According to r²SCAN+rVV10, Bi2IrVTe6 (space group P21) has a formation energy per atom of -0.30 eV atom⁻¹.
At the r2SCAN level, FeHf4C3P2 (space group P2_1/m) shows a formation energy per atom of -0.98 eV atom⁻¹.
According to r2SCAN, AlPSe4 (space group I-4) has a formation energy per atom of -0.48 eV atom⁻¹.
According to r2SCAN, Hf2NbFe (space group R-3m) has a formation energy per atom of -0.04 eV atom⁻¹.
According to r²SCAN+rVV10, HfScYSe5 (space group P2_1/c) has a formation energy per atom of -1.79 eV atom⁻¹.
At the r²SCAN+rVV10 level, Au2SbO3 (space group P-1) shows a formation energy per atom of -0.82 eV atom⁻¹.
According to r2SCAN, Au3Ni2Y (space group Imm2) has a formation energy per atom of -0.44 eV atom⁻¹.
At the r2SCAN level, ZnCu2O2 (space group P-3m1) shows a formation energy per atom of -0.70 eV atom⁻¹.
At the r2SCAN level, Mo3Ge2 (space group P-1) shows a formation energy per atom of -0.07 eV atom⁻¹.
According to r²SCAN+rVV10, K5Ti6Te12 (space group P1) has a formation energy per atom of -0.93 eV atom⁻¹.
At the r2SCAN level, Zr3Ti2Mn3 (space group R3m) shows a formation energy per atom of -0.07 eV atom⁻¹.
According to r²SCAN+rVV10, NbNF2 (space group Pnma) has a formation energy per atom of -2.40 eV atom⁻¹.
At the r2SCAN level, NbTiZr2Sb2 (space group Immm) shows a formation energy per atom of -0.70 eV atom⁻¹.
According to LAK, Zn2MgP2 (space group P-3m1) has a formation energy per atom of -0.47 eV atom⁻¹.
At the r2SCAN level, K2CsAs (space group Fm-3m) shows a formation energy per atom of -0.45 eV atom⁻¹.
At the r2SCAN level, Nb2FeO3 (space group P4/mmm) shows a formation energy per atom of -1.94 eV atom⁻¹.